{"formula": "initially bare TiN(100), after replacing 5.6 N per nm² by O", "case": "removal of one surface atom as TiO2(g), 0.71 nm² cell", "xc": "rev-vdW-DF2//r2SCAN+rVV10", "remark": "not checked against measurements; an upper bound", "removal energy (at the easiest site found, with any ligands taken from the surface) [eV]": 10.20}
{"formula": "the gas-phase dissociative electron attachment e⁻ + MoCp(OH) → Mo(OH)⁻ + Cp", "xc": "ωB97M-V//ωB97X-D3(BJ)", "remark": "not checked against measurements", "thermochemical threshold energy at 0 K [eV]": 3.36}
{"formula": "Sc4Ir7Ge6", "sg": "Im-3m", "case": "r2SCAN structure", "xc": "LAK", "mean Fermi velocity [×10⁵ m/s]": 3.40}
{"formula": "reaction 3 Rh(CH2CHCH2)3(g) + 8 SiH3Cl(g) → Rh3Si4(s) + 9 CH3CHCH2(g) + 4 SiCl2(g) + 15/2 H2(g)", "xc": "ωB97M(2) with measured sublimation enthalpies and rev-vdW-DF2's formation energy of the solid", "remark": "the same calculation in ωB97M-V missed its lab check", "reaction enthalpy at 298 K [eV]": -5.05}
{"formula": "the reaction HCN* → CN* + H* on Co(0001)", "xc": "harmonic transition-state theory on r2SCAN+rVV10//rev-vdW-DF2", "remark": "the same calculation in rev-vdW-DF2 missed its lab check on barriers", "log10 of the forward rate constant in s⁻¹ (200 °C)": 3.9, "log10 of the forward rate constant in s⁻¹ (300 °C)": 5.7, "log10 of the forward rate constant in s⁻¹ (400 °C)": 6.9, "log10 of the backward rate constant in s⁻¹ (300 °C, per site at unit coverages)": 4.4, "log10 of the reaction probability per collision from the gas (300 °C)": 0.0}
{"formula": "wurtzite GaN", "case": "H interstitial complexed with the Ga vacancy (Hᵢ–V_Ga), lowest-energy structure taken separately for each charge", "xc": "DD-r2SCAN", "remark": "the spin is unsure; not checked against measurements", "lowest principal value of the elastic dipole (positive if it expands the crystal) (charge 0) [eV]": 3.5, "middle principal value of the elastic dipole (positive if it expands the crystal) (charge 0) [eV]": 3.8, "highest principal value of the elastic dipole (positive if it expands the crystal) (charge 0) [eV]": 4.4}
{"formula": "reaction AlH3(N(CH3)3)* → AlH2(N(CH3)3)* + H* on Al-terminated RuAl(100) precovered with 1.9 tmm per nm²", "case": "1.07 nm² cell, tmm: trimethylenemethane", "xc": "rev-vdW-DF2", "Al-H distance in the transition state (breaking bond) [Å]": 3.84, "magnitude of the transition state's imaginary frequency (rigid slab) [cm-1]": 227, "net Bader charge on the adsorbate in the transition state [e]": -0.55, "zero-point correction to the forward barrier [eV]": -0.08}
{"formula": "the gas-phase dissociation LaOBr⁺ → LaO + Br⁺", "xc": "ωB97M-V//ωB97X-D3(BJ)", "remark": "not checked against measurements", "dissociation energy at 0 K [eV]": 7.11}
{"formula": "amorphous In-Zn oxide (In:Zn = 1:5)", "case": "Zn atom (bonded to 5 O at 1.99 to 2.21 Å), defect-free, quenched sample 1", "xc": "LAK on r2SCAN geometries", "remark": "such values missed their lab check; a learned potential made the glass; the sign means little, as η is near 1", "quadrupole coupling C_Q of ⁶⁷Zn [MHz]": 12.0}
{"formula": "hexagonal ZnO", "sg": "No. 186", "case": "(0001) intrinsic stacking fault with ...ABABCACA... stacking, short repeat cell", "xc": "PBEsol on r2SCAN geometries", "remark": "the same calculation in r2SCAN missed its lab check on alloys", "fault energy [mJ/m²]": 53.1}
{"formula": "3C-SiC", "case": "H interstitial complexed with the C vacancy (Hᵢ–V_C), 3C polytype, charge 0, spin 1/2, about C2v symmetry, nucleus: C with 4 Si at 1.88 to 1.89 Å, 4.7 Å from the atom with the most spin, mean of 2 alike", "xc": "DD-PBE0 on HSE06 geometries", "isotropic ¹³C hyperfine coupling a [MHz]": 7.86, "axial ¹³C hyperfine coupling b (A∥ = a + 2b) [MHz]": 1.26, "net spin on the atom (in its Voronoi cell) [electrons]": 0.012}
{"formula": "beta-Si₃N₄", "sg": "No. 176", "case": "H interstitial complexed with substitutional Ge on the Si site (Hᵢ–Ge_Si), charge 0, spin 1/2, about Cs symmetry, nucleus: Si with 4 N at 1.71 to 1.77 Å, 2.77 Å from the atom with the most spin, mean of 2 alike", "xc": "HSE06 hybrid DFT", "remark": "this charge is never the stable one; the isotropic part lacks core polarization", "principal ²⁹Si hyperfine value (smallest in size) [MHz]": -0.73, "principal ²⁹Si hyperfine value (middle in size) [MHz]": 2.32, "principal ²⁹Si hyperfine value (largest in size) [MHz]": 2.60}
{"formula": "reaction Mo(C6H6)2* → Mo(cyclo[CCHCHCHCHCH])(C6H6)* + H* on Mo(110) precovered with 1.7 C6H6 per nm²", "case": "lateral cell area: 1.75 nm²", "xc": "RPBE//rev-vdW-DF2", "energy of the transition state less that on the clean surface, both relative to the gas [eV]": 0.97}
{"formula": "slab model of the orthorhombic Pca21 ZrO₂ (111) surface (free-standing, 5 cation layers)", "case": "bulk polarization along c, pristine surfaces", "xc": "r2SCAN+rVV10", "remark": "this method missed its lab check", "change from the bulk in the spacing between cation layers 1 and 2 (counted from the polarization's positive face) [%]": -0.6, "change from the bulk in the spacing between cation layers 2 and 3 (counted from the polarization's positive face) [%]": 0.8, "change from the bulk in the spacing between cation layers 3 and 4 (counted from the polarization's positive face) [%]": 0.6, "change from the bulk in the spacing between cation layers 4 and 5 (counted from the polarization's positive face) [%]": 0.0}
{"formula": "amorphous indium gallium zinc oxide with an atomic ratio of In:Ga:Zn = 2:1:1", "case": "metal with a share of the trapped electrons at interstitial H (charge -1; with two electrons trapped on metals)", "xc": "r2SCAN meta-GGA", "remark": "such values missed their lab check; a learned potential made the glass; some sites may ionize in a larger cell; some sites aren't minima in HSE06; most sites include a lasting rearrangement of the glass; most sites are probably less stable than at charge +1", "size of the quadrupole coupling C_Q of ⁷¹Ga (mean over 5 sites where that is Ga) [MHz]": 20.0, "size of the quadrupole coupling C_Q of ⁷¹Ga (lowest of 5 sites where that is Ga) [MHz]": 14.3, "size of the quadrupole coupling C_Q of ⁷¹Ga (highest of 5 sites where that is Ga) [MHz]": 34.7, "scatter (1σ) of the size of the quadrupole coupling C_Q of ⁷¹Ga (over 5 sites where that is Ga) [MHz]": 8.4}
{"formula": "gaseous HCHO", "case": "name: formaldehyde", "xc": "CCSD(T)//ωB97X-D3(BJ)", "vertical ionization energy [eV]": 10.94, "adiabatic ionization energy [eV]": 10.85}
{"formula": "splitting of surface-bound Ta(NH₂)Cl into surface-bound TaCl and NH₂ on the nitrogen-terminated (101̄1) face of the epsilon phase of TaN", "xc": "optB88-vdW//rev-vdW-DF2", "remark": "the same calculation in rev-vdW-DF2 missed its lab check", "activation barrier from the adsorbed reactant [eV]": 0.67}
{"formula": "2-atom In cluster on Ru(0001), with a full layer of H in fcc hollows", "case": "minimum-energy configuration found, non-reacted with the surface", "xc": "r2SCAN+rVV10", "remark": "this method missed its lab check", "binding energy per atom against isolated adatoms (positive if bound) [eV]": 0.02, "energy to detach one atom as an isolated adatom [eV]": 0.04, "binding energy per atom against free atoms (positive if bound) [eV]": 2.58}
{"formula": "diamond cubic Si", "case": "substitutional Se atom complexed with a substitutional N atom (SeSi–NSi), defect charge 0, point group C3v", "xc": "PBEsol at r2SCAN's lattice", "mean distance from N to 3 Si neighbours (for the defect's N, 64-site cell, one k-point) [Å]": 1.837}
{"formula": "polar orthorhombic (Pca21) HfO₂ with La on 12.5% of the cation sites and Nb on 12.5% of the cation sites", "case": "unstressed, disorder represented by a single Hf₂₄La₄Nb₄O₆₄ quasirandom cell", "xc": "r2SCAN+rVV10", "mean static permittivity (at fixed strain)": 27.8, "static permittivity along the long axis a (at fixed strain)": 22.6, "static permittivity along b (at fixed strain)": 28.5, "static permittivity along the polar axis c (at fixed strain)": 32.3}
{"formula": "amorphous indium gallium zinc oxide with an atomic ratio of In:Ga:Zn = 3:1:1", "case": "O atom (bonded to 2 In, 1 Ga and 1 Zn; 2.50 Å from the defect) at an O vacancy holding one H (charge -1; as H on metal; the missing O was bonded to 2 In and 2 Zn; nearest metals Zn at 2.0 Å, In at 2.3 Å, In at 2.4 Å, Ga at 2.5 Å and Zn at 2.6 Å)", "xc": "r2SCAN meta-GGA", "remark": "such values missed their lab check; a learned potential made the glass; it may ionize in a larger cell; metals trap two of the electrons, and in HSE06 such forms are almost never as stable as charge +1; the sign means little, as η is near 1", "quadrupole coupling C_Q of ¹⁷O [MHz]": -3.68, "field-gradient asymmetry η": 0.93}
{"formula": "otherwise clean Si(001)-2×1 with one Ge atom at the nearest like top-layer site not bonded to the site", "case": "reaction SiH2* → SiH* + H* (decomposition of an adsorbed fragment; the group's H moves to a surface Si atom that is two bonds from its site) bridging the two atoms of one dimer (Si and Si), lateral cell area of 2.36 nm²", "xc": "RPBE//r2SCAN+rVV10", "remark": "not checked against measurements; the path was followed in a higher electronic state", "reaction energy [eV]": 0.21}
{"formula": "surface reaction Rh(CH₃C(CH₂)CH₃)Cl₂(ads) → RhCl₂(ads) + CH₃C(CH₂)CH₃(ads) on RhAl(110) with mixed Al/Rh termination", "xc": "optB88-vdW//rev-vdW-DF2", "remark": "the same calculation in rev-vdW-DF2 missed its lab check; no saddle, as the path falls straight to the products", "energy of the proposed path's top above the adsorbed reactant [eV]": 0.34}
{"formula": "La-doped polar orthorhombic Hf₀.₅Zr₀.₅O₂ (Pca2₁) with La on 6.25% of cation sites and charge-compensating vacancies on 1.56% of O sites", "case": "(001) film, +1% epitaxial strain, one Hf₁₅Zr₁₅La₂O₆₃ SQS supercell", "xc": "DFT (PBEsol)", "remark": "not checked against measurements", "lattice constant a [Å]": 5.324, "lattice constant b [Å]": 5.111, "lattice constant c [Å]": 5.070}